{"compound": "amorphous multicomponent oxide with In, Ga and Zn cations in a mole ratio of 3:2:1", "system": "O atom (bonded to 2 In and 1 Ga; 2.96 Å from the defect) at an O vacancy (charge 0; the missing O was bonded to 1 In and 2 Ga; nearest metals Ga at 1.5 Å, Ga at 1.7 Å, In at 2.7 Å, Ga at 3.3 Å and Zn at 3.6 Å)", "method": "HSE06 on r²SCAN geometries", "remark": "such values missed their lab check; a learned potential made the glass", "¹⁷O C_Q [MHz]": 5.69}
{"compound": "a free-standing (101) film of 6 cation layers cut from tetragonal (P42/nmc) ZrO2", "system": "indexed on a 3.6 × 3.6 × 5.2 Å cell, bare, doped with 1 Ba for Zr and 1 O vacancy per 45 Å² cell, dopants in the second cation layer", "method": "one-shot HSE06 on r²SCAN+rVV10 orbitals and geometries", "remark": "not checked against measurements; the k-mesh can miss a band edge", "ionisation energy at the face closer to the dopants [eV]": 7.34, "IP (far surface) [eV]": 7.90, "depth of the conduction band minimum below the vacuum level of the face near the dopants [eV]": 2.06, "surface electron affinity on the side of the slab furthest from the dopant atoms [eV]": 2.62, "calculated band gap (counting any surface states) [eV]": 5.28}